Computed values

With r²SCAN+rVV10 with HSE06 band edges, we obtain for a Ga3PO7(11-20)/CaF2(111) junction a barrier height for holes going from the film to the substrate of 1.82 eV and a barrier height for electrons going from the substrate to the film of -2.21 eV.
With r²SCAN+rVV10 with HSE06 band edges, we obtain for a BaSb2O6(10-12)/AgCl(100) junction a barrier height for holes going from the film to the substrate of -1.36 eV and a barrier height for electrons going from the substrate to the film of 1.15 eV.
Calculations on P-3m1 CaZn2P2(10-11) on C2/m As2Te3(001) with r²SCAN+rVV10 with HSE06 band edges yield a barrier height for holes going from the film to the substrate of 0.429 eV and a barrier height for electrons going from the substrate to the film of 1.26 eV.
Calculations on a NaBr(100)/RbDyO2(0001) junction with r²SCAN+rVV10 with HSE06 band edges (remark: 4f levels left out) yield a barrier height for holes going from the film to the substrate of -4.38 eV and a barrier height for electrons going from the substrate to the film of -4.08 eV.
Calculations on an Ag3AsS4(010)/YOF(0001) junction with r²SCAN+rVV10 with HSE06 band edges yield a barrier height for holes going from the film to the substrate of 1.36 eV and a barrier height for electrons going from the substrate to the film of -3.72 eV.
With r²SCAN+rVV10 with HSE06 band edges, we obtain for an AgScO2(0001)/BaMgF4(010) junction a barrier height for holes going from the film to the substrate of 4.34 eV and a barrier height for electrons going from the substrate to the film of -1.60 eV.
With r²SCAN+rVV10 with HSE06 band edges, we obtain for a Sn2S3(101)/Bi2O2Se(103) junction a barrier height for holes going from the film to the substrate of 0.671 eV and a barrier height for electrons going from the substrate to the film of 0.947 eV.
With r²SCAN+rVV10 with HSE06 band edges, we obtain for a Ba3W2O9(01-12)/ZnTe(110) junction a barrier height for holes going from the film to the substrate of -2.90 eV and a barrier height for electrons going from the substrate to the film of -0.0118 eV.
Calculations on a Mg2Si(111)/YOF(0001) junction with r²SCAN+rVV10 with HSE06 band edges yield a barrier height for holes going from the film to the substrate of 5.47 eV and a barrier height for electrons going from the substrate to the film of -0.656 eV.
With r²SCAN+rVV10 with HSE06 band edges, we obtain for Fm-3m LiBr(100) on F-43m ScNiSb(100) a barrier height for holes going from the film to the substrate of -3.93 eV and a barrier height for electrons going from the substrate to the film of 1.85 eV.
With r²SCAN+rVV10 with HSE06 band edges, we obtain for an AlAs(110)/monoclinic Ga2O3(100) junction a barrier height for holes going from the film to the substrate of 2.89 eV and a barrier height for electrons going from the substrate to the film of 0.701 eV.
Calculations on a ZnIn2Se4(100)/Ba2ZnN2(001) junction with r²SCAN+rVV10 with HSE06 band edges yield a barrier height for holes going from the film to the substrate of -1.65 eV and a barrier height for electrons going from the substrate to the film of -1.01 eV.
Calculations on a Rb2TeCl6(111)/hexagonal MoTe2(0001) junction with r²SCAN+rVV10 with HSE06 band edges yield a barrier height for holes going from the film to the substrate of -1.47 eV and a barrier height for electrons going from the substrate to the film of 0.399 eV.
Calculations on Fm-3m K2O(110) on I41/amd HfSiO4(101) with r²SCAN+rVV10 with HSE06 band edges yield a barrier height for holes going from the film to the substrate of 1.79 eV and a barrier height for electrons going from the substrate to the film of -2.28 eV.
With r²SCAN+rVV10 with HSE06 band edges, we obtain for a BaPdS2(110)/CuGaSe2(101) junction a barrier height for holes going from the film to the substrate of 0.149 eV and a barrier height for electrons going from the substrate to the film of -0.0129 eV.
With r²SCAN+rVV10 with HSE06 band edges, we obtain for a MgI2(0001)/MgO(100) junction a barrier height for holes going from the film to the substrate of -0.296 eV and a barrier height for electrons going from the substrate to the film of -2.85 eV.